Simulation summary

* CaCu3MnO12Ru3 in No. 148: r2SCAN+U nearest-neighbour Cu–O distance 1.94 angstrom, nearest-neighbour Ru–O distance 1.95 angstrom, nearest-neighbour Mn–O distance 2.02 angstrom, nearest-neighbour Ca–O distance 2.60 angstrom
* NpP2O6F2 in C2/m: r2SCAN+rVV10 nearest-neighbour P–O distance 1.51 angstrom, nearest-neighbour P–F distance 1.55 angstrom, nearest-neighbour Np–O distance 2.23 angstrom
* EuKO4P in No. 62: r2SCAN meta-GGA nearest-neighbour P–O distance 1.54 angstrom, nearest-neighbour Eu–O distance 2.56 angstrom, nearest-neighbour K–O distance 2.65 angstrom
* Cd2Cs2F7Tl in No. 139: r2SCAN meta-GGA nearest-neighbour Cd–F distance 2.20 angstrom, nearest-neighbour Cs–F distance 2.99 angstrom, nearest-neighbour Tl–F distance 3.09 angstrom
* As2CuO8Pb2 in No. 12: r2SCAN+U nearest-neighbour As–O distance 1.68 angstrom, nearest-neighbour Cu–O distance 1.93 angstrom, nearest-neighbour Pb–O distance 2.40 angstrom
* Cl6IrK in No. 15: r2SCAN+rVV10 nearest-neighbour Ir–Cl distance 2.28 angstrom, nearest-neighbour K–Cl distance 3.15 angstrom
* GaNb14Ta in No. 123: r2SCAN meta-GGA nearest-neighbour Nb–Nb distance 2.83 angstrom, nearest-neighbour Ta–Nb distance 2.85 angstrom, nearest-neighbour Nb–Ga distance 2.88 angstrom
* Ga3IrY in No. 11: r2SCAN meta-GGA nearest-neighbour Ir–Ga distance 2.49 angstrom, nearest-neighbour Y–Ga distance 2.97 angstrom
* Nb5O13Sr in No. 57: r2SCAN meta-GGA nearest-neighbour Nb–O distance 1.84 angstrom, nearest-neighbour Sr–O distance 2.54 angstrom
* MnPtZr2 in No. 123: r2SCAN meta-GGA nearest-neighbour Zr–Pt distance 2.89 angstrom, nearest-neighbour Zr–Mn distance 2.90 angstrom
* At3Cl8Sb in No. 2: r2SCAN+rVV10 nearest-neighbour Sb–Cl distance 2.36 angstrom, nearest-neighbour At–Cl distance 2.47 angstrom, nearest-neighbour At–At distance 3.06 angstrom
* Hg3MnS2F6 in P-3m1: r2SCAN+U+rVV10 nearest-neighbour Mn–F distance 1.81 angstrom, nearest-neighbour Hg–S distance 2.36 angstrom
* Br7Cu2Pb2 in No. 12: r2SCAN+rVV10 nearest-neighbour Cu–Br distance 2.39 angstrom, nearest-neighbour Pb–Br distance 2.98 angstrom
* HfRhIrCu in Pmmm: r2SCAN meta-GGA nearest-neighbour Hf–Rh distance 2.71 angstrom, nearest-neighbour Ir–Cu distance 2.71 angstrom
* YZnZr2 in No. 71: r2SCAN meta-GGA nearest-neighbour Zr–Zn distance 2.87 angstrom, nearest-neighbour Y–Zn distance 3.03 angstrom
* ordered Sr0.75Ca0.25Ag in No. 6: r2SCAN meta-GGA nearest-neighbour Ag–Ag distance 2.86 angstrom, nearest-neighbour Ca–Ag distance 3.21 angstrom, nearest-neighbour Sr–Ag distance 3.24 angstrom
* BBr12Ce7 in No. 148: r2SCAN+U nearest-neighbour Ce–B distance 2.70 angstrom, nearest-neighbour Ce–Br distance 3.01 angstrom
* hexagonal BaZrSe3 in P63/mmc: r2SCAN+rVV10 nearest-neighbour Zr–Se distance 2.68 angstrom, nearest-neighbour Ba–Se distance 3.58 angstrom
* C12H8N2O7S in No. 9: r2SCAN+rVV10 nearest-neighbour C–H distance 1.08 angstrom, nearest-neighbour O–N distance 1.22 angstrom, nearest-neighbour C–C distance 1.38 angstrom, nearest-neighbour C–O distance 1.40 angstrom, nearest-neighbour O–S distance 1.43 angstrom
* NbPtRh in No. 63: r2SCAN meta-GGA nearest-neighbour Nb–Rh distance 2.65 angstrom, nearest-neighbour Pt–Pt distance 2.74 angstrom
* GaRuV6 in No. 200: r2SCAN meta-GGA nearest-neighbour V–V distance 2.33 angstrom, nearest-neighbour V–Ru distance 2.64 angstrom, nearest-neighbour V–Ga distance 2.66 angstrom
* Au4CuIn2Sr in No. 166: r2SCAN meta-GGA nearest-neighbour Au–In distance 2.73 angstrom, nearest-neighbour Cu–Au distance 2.75 angstrom, nearest-neighbour Sr–Au distance 3.29 angstrom
* InZrSe2 in P-3m1: r2SCAN+rVV10 nearest-neighbour Zr–Se distance 2.71 angstrom, nearest-neighbour In–Se distance 3.31 angstrom
* PdTi2V in No. 131: r2SCAN meta-GGA nearest-neighbour Ti–Ti distance 2.45 angstrom, nearest-neighbour V–V distance 2.47 angstrom, nearest-neighbour Ti–Pd distance 2.76 angstrom
* AuSe4Sn in No. 12: r2SCAN+rVV10 nearest-neighbour Au–Se distance 2.50 angstrom, nearest-neighbour Sn–Se distance 2.70 angstrom
* Cs2Cu5Se4 in Cmcm: r2SCAN meta-GGA nearest-neighbour Cu–Se distance 2.36 angstrom, nearest-neighbour Cs–Se distance 3.58 angstrom
* Rh2CuSi in Fm-3m: r2SCAN meta-GGA nearest-neighbour Rh–Cu distance 2.53 angstrom, nearest-neighbour Rh–Si distance 2.53 angstrom
* MgCr3Am4O12 in P-1: r2SCAN+U nearest-neighbour Cr–O distance 1.94 angstrom, nearest-neighbour Mg–O distance 2.00 angstrom, nearest-neighbour Am–O distance 2.27 angstrom
* Au7MnPd4 in No. 2: r2SCAN meta-GGA nearest-neighbour Au–Au distance 2.79 angstrom, nearest-neighbour Mn–Pd distance 2.79 angstrom, nearest-neighbour Pd–Au distance 2.81 angstrom
* FePt14V in No. 123: r2SCAN meta-GGA nearest-neighbour V–Pt distance 2.71 angstrom, nearest-neighbour Fe–Pt distance 2.72 angstrom, nearest-neighbour Pt–Pt distance 2.72 angstrom
* CoCuMnO4 in No. 20: r2SCAN+U nearest-neighbour Mn–O distance 1.86 angstrom, nearest-neighbour Co–O distance 1.94 angstrom, nearest-neighbour Cu–O distance 1.96 angstrom
* Ag2GaRh in No. 123: r2SCAN meta-GGA nearest-neighbour Ag–Ag distance 2.68 angstrom, nearest-neighbour Rh–Ga distance 2.68 angstrom